According to r2SCAN with HSE06 band edges, the point defect Be_B in β-tin tetraborate (Wyckoff 4b, (x, y, z) = (0.25, 0.82, 0.91)) (remark: further charges may be stable) has a number of unpaired electrons (q = 0) of 1 and a number of unpaired electrons (q = -1) of 0.00.
At the r2SCAN with HSE06 band edges level, the point defect Li_Ca in barium calcium carbonate (BaCa(CO3)2) (P2_1/m) (remark: further charges may be stable) shows a number of unpaired electrons (q = 0) of 1 and a number of unpaired electrons (q = -1) of 0.00.